First-principles data

| Compound | System | Theory | Remark | Result |
|---|---|---|---|---|
| amorphous In-Ga-Zn oxide (In:Ga:Zn = 1:1:2) | 16 O atoms (those within 4 Å of the defect) at an O vacancy holding two H (charge 0; as two H on metals; the missing O was bonded to 2 In and 2 Zn; nearest metals Zn at 2.1 Å, Zn at 2.2 Å, In at 2.2 Å, In at 2.5 Å and Zn at 3.5 Å) | r2SCAN | not checked against measurements; a learned potential made the glass | initial-state ⟨EB(defect) − EB(no defect)⟩ for the O 1s level of the same atoms 0.02 eV |
| amorphous InGaZnO4 with a low mass density of 5.53 g cm⁻³ | 96 O atoms, defect-free, quenched sample 3 | r2SCAN | not checked against measurements; a learned potential made the glass | mean initial-state O 1s BE shift from the all-site mean for the 3 sites with 1 In, 2 Ga and 1 Zn nearest neighbours 0.19 eV; mean initial-state O 1s BE shift from the all-site mean for the 8 sites with 1 In, 1 Ga and 1 Zn nearest neighbours -0.14 eV; mean initial-state O 1s BE shift from the all-site mean for the 6 sites with 1 In, 1 Ga and 2 Zn nearest neighbours 0.35 eV; initial-state ΔBE(O 1s), avg. of the 3 atoms bonded to 1 In + 3 Zn vs. avg. of all O 0.00 eV |
| amorphous In-Ga-Zn-O (In:Ga:Zn = 3:1:2) | 12 O atoms (those within 4 Å of the defect) at an O vacancy (charge +2; the missing O was bonded to 1 In, 1 Ga and 2 Zn; nearest metals Zn at 2.0 Å, Zn at 2.3 Å, In at 2.6 Å, Ga at 2.6 Å and In at 3.3 Å) | r2SCAN | not checked against measurements; a learned potential made the glass; without the cell's charged background, about 0.2 eV higher per unit of positive charge | initial-state ⟨EB(defect) − EB(no defect)⟩ for the O 1s level of the same atoms 0.10 eV |
| amorphous In-Ga-Zn-O (In:Ga:Zn = 5:1:3) | 12 O atoms (those within 4 Å of the defect) at an O vacancy (charge 0; the missing O was bonded to 2 In and 1 Zn; nearest metals In at 1.4 Å, In at 2.1 Å, Zn at 2.2 Å, In at 3.2 Å and Zn at 3.3 Å) | r2SCAN | not checked against measurements; a learned potential made the glass | initial-state ⟨EB(defect) − EB(no defect)⟩ for the O 1s level of the same atoms 0.00 eV |
| amorphous Ga2O3 | 15 O atoms (those within 4 Å of the defect) at an O vacancy (charge 0; the missing O was bonded to 3 Ga; nearest metals Ga at 1.7 Å, Ga at 1.9 Å, Ga at 3.1 Å, Ga at 3.2 Å and Ga at 3.7 Å) | r2SCAN | not checked against measurements; a learned potential made the glass; includes a lasting rearrangement of the glass | initial-state ⟨EB(defect) − EB(no defect)⟩ for the O 1s level of the same atoms -0.08 eV |
| amorphous In-Ga-Zn-O (In:Ga:Zn = 2:1:1) | 21 O atoms (those within 4 Å of the defect) at an O vacancy holding one H (charge -1; as H on metal; the missing O was bonded to 1 In, 1 Ga and 1 Zn; nearest metals In at 2.2 Å, In at 2.6 Å, Ga at 3.3 Å, Zn at 3.6 Å and Ga at 3.8 Å) | r2SCAN | not checked against measurements; a learned potential made the glass; it may ionize in a larger cell; metals trap two of the electrons, and in HSE06 such forms are almost never as stable as charge +1; includes a lasting rearrangement of the glass; without the cell's charged background, about 0.2 eV higher per unit of positive charge | initial-state ⟨EB(defect) − EB(no defect)⟩ for the O 1s level of the same atoms -0.07 eV |
| amorphous In-Ga-Zn-O (In:Ga:Zn = 10:1:1) | 12 O atoms (those within 4 Å of the defect) at interstitial H (charge -1; as H on metal; nearest metals In at 1.8 Å, In at 1.8 Å, In at 3.2 Å, In at 3.3 Å and In at 3.5 Å) | r2SCAN | not checked against measurements; a learned potential made the glass; usually not the lowest form at this charge; includes a lasting rearrangement of the glass; without the cell's charged background, about 0.2 eV higher per unit of positive charge | initial-state ⟨EB(defect) − EB(no defect)⟩ for the O 1s level of the same atoms -0.25 eV |
| amorphous In-Ga-Zn-O (In:Ga:Zn = 5:1:6) | 12 O atoms (those within 4 Å of the defect) at an O vacancy (charge 0; the missing O was bonded to 2 In and 1 Ga; nearest metals Ga at 1.5 Å, In at 1.8 Å, Zn at 3.2 Å, In at 3.3 Å and Zn at 3.4 Å) | r2SCAN | not checked against measurements; a learned potential made the glass; includes a lasting rearrangement of the glass | initial-state ⟨EB(defect) − EB(no defect)⟩ for the O 1s level of the same atoms -0.35 eV |
| amorphous In-Ga-Zn oxide (In:Ga:Zn = 4:1:1) | 13 non-hydroxyl O atoms (those within 4 Å of the defect) at interstitial H (charge -1; as a hydroxyl; nearest metals Ga at 2.4 Å, In at 2.6 Å, In at 2.7 Å, In at 2.8 Å and In at 3.2 Å) | r2SCAN | not checked against measurements; a learned potential made the glass; metals trap two of the electrons, and in HSE06 such forms are almost never as stable as charge +1; includes a lasting rearrangement of the glass; without the cell's charged background, about 0.2 eV higher per unit of positive charge | initial-state ⟨EB(defect) − EB(no defect)⟩ for the O 1s level of the same atoms -0.11 eV |
| a-InZnO (In:Zn = 1:1) | 13 non-hydroxyl O atoms (those within 4 Å of the defect) at interstitial H (charge +1; as a hydroxyl; nearest metals In at 2.6 Å, Zn at 2.6 Å, In at 2.7 Å, In at 2.9 Å and In at 3.0 Å) | r2SCAN | not checked against measurements; a learned potential made the glass; includes a lasting rearrangement of the glass; without the cell's charged background, about 0.2 eV higher per unit of positive charge | initial-state ⟨EB(defect) − EB(no defect)⟩ for the O 1s level of the same atoms 0.09 eV |
| amorphous In-Ga-Zn-O (In:Ga:Zn = 2:1:3) | 19 O atoms (those within 4 Å of the defect) at an O vacancy holding two H (charge 0; as two H on metals; the missing O was bonded to 1 In and 2 Zn; nearest metals Zn at 2.2 Å, In at 2.2 Å, Zn at 2.4 Å, In at 2.9 Å and Zn at 3.2 Å) | r2SCAN | not checked against measurements; a learned potential made the glass | initial-state ⟨EB(defect) − EB(no defect)⟩ for the O 1s level of the same atoms 0.04 eV |
| amorphous In-Ga-Zn-O (In:Ga:Zn = 1:3:2) | 12 O atoms (those within 4 Å of the defect) at interstitial H (charge -1; as H on metal; nearest metals Zn at 1.7 Å, In at 1.8 Å, Ga at 2.8 Å, In at 3.2 Å and Zn at 3.2 Å) | r2SCAN | not checked against measurements; a learned potential made the glass; the structure isn't a minimum in HSE06; usually not the lowest form at this charge; without the cell's charged background, about 0.2 eV higher per unit of positive charge | initial-state ⟨EB(defect) − EB(no defect)⟩ for the O 1s level of the same atoms -0.05 eV |